crystal	system	theory	remark	isotropic ¹⁷O hyperfine coupling [MHz]	principal ¹⁷O hyperfine value (smallest in size) [MHz]	principal ¹⁷O hyperfine value (middle in size) [MHz]	principal ¹⁷O hyperfine value (largest in size) [MHz]
amorphous InGaZnO4	O atom (neighbours Ga at 1.84 Å (which has 3 O), Ga at 1.86 Å (4 O), In at 2.18 Å (6 O); 2.9 Å from the defect) at an O vacancy (charge +1; the missing O was bonded to 1 In, 1 Ga and 2 Zn; nearest metals Ga at 1.9 Å, Zn at 2.3 Å, In at 2.4 Å, Zn at 2.4 Å and In at 3.6 Å)	LAK on r2SCAN geometries	not checked against measurements; a learned potential made the glass; it may ionize in a larger cell; this form is never the stable one in HSE06	-48.2	-37.2	-37.6	-69.8